First-principles data

Q: What does PBEsol give for FeGa₃ in P4₂/mnm, tetragonal (+1.5% strain along [100], no Poisson relaxation)?
A: The calculated band gap is 0.38 eV.

Q: What does r2SCAN give for Ba₂Li₂STeF₂ in P4mm, tetragonal?
A: The calculated band gap is 3.13 eV.

Q: What does HSE12 give for CaZrN2O8 in P-3?
A: The calculated band gap is 5.37 eV.

Task: estimate the PBEsol result for ScPtCo2 in P4/mmm (spins parallel).
Answer: calculated band gap 0.00 eV

Q: What does HLE17 give for CsFeO₂ in Fd3̄m, cubic (remark: not the ground state)?
A: The calculated band gap is 0.91 eV.

Experiment gives SnO (P4/nmm) a band gap of 0.7 eV.
Q: What does rev-vdW-DF2 give for SnO in Cmce, orthorhombic?
A: The calculated band gap is 1.33 eV.

Q: What does HSE06 give for TaPd₆Al in P4/mmm, tetragonal (+2% strain applied along the [001] axis)?
A: The calculated band gap is 0.00 eV.

Q: What does HSE06 give for Mo₂AuSe₄ in Fd3̄m, cubic (remark: not the ground state)?
A: The calculated band gap is 0.00 eV.

Q: What does LAK give for MgIn₂HfN₄ in P2/m, monoclinic?
A: The calculated band gap is 2.36 eV.

Task: estimate the PBEsol+DMFT result for BaCu3O4 in Cmmm.
Answer: calculated band gap 0.00 eV

Task: estimate the LDA result for C5H5Br3GaN in P21/c.
Answer: calculated band gap 3.42 eV

In experiments on Xe (solid, Fm-3m), the band gap is 9.33 eV.
Q: What does GW (G0W0 from LDA) give for Xe in Im3̄m, cubic?
A: The calculated band gap is 9.44 eV.

Q: What does SG4 give for InCuBi2O2S2 in P-4m2 (on the lattice of LiCuBi2O2S2)?
A: The calculated band gap is 0.00 eV.

Task: estimate the HSE06 result for Mo2Pt2Se5Te3 in Pm.
Answer: calculated band gap 0.00 eV

Task: estimate the r2SCAN result for ordered SnS₀.₂₅Se₀.₅Te₀.₂₅ in P2/m, monoclinic (at 1.5 GPa).
Answer: calculated band gap 0.00 eV

Task: estimate the HSE06 result for RuB in P6̄m2, hexagonal (at 3 GPa).
Answer: calculated band gap 0.00 eV

Q: What does PBEsol+SOC give for Cr₂GaN in R3m, rhombohedral (spin-polarized, FM)?
A: The calculated band gap is 0.00 eV.

Task: estimate the WC result for Hf4InC2Sb in P-6m2 (at 7.5 GPa).
Answer: calculated band gap 0.00 eV

Task: estimate the r2SCAN result for Sr₃HfTiMnO₉ in P3m1, trigonal (in the Ba₃HfTiMnO₉ lattice).
Answer: calculated band gap 2.03 eV

Task: estimate the HSE06 result for RuPdP in F4̄3m, cubic.
Answer: calculated band gap 0.00 eV

Q: What does HSEsol give for NiCu₂Al₄ in Cmmm, orthorhombic (in the IrCu₂Al₄ lattice)?
A: The calculated band gap is 0.00 eV.

Q: What does r2SCAN give for LaAg5Se4 in C2/m (remark: doubtful: the gap is so narrow that the bands may be crossed or inverted)?
A: The calculated band gap is 0.06 eV.

Q: What does HSE06@PBE give for ordered In₀.₂₅Al₀.₇₅N in Pm, monoclinic (ε_biax = +1% in the (001) plane)?
A: The calculated band gap is 3.28 eV.

Task: estimate the LDA result for AgSe in I4/m, tetragonal (+2.4% strain applied along the [001] axis).
Answer: calculated band gap 0.00 eV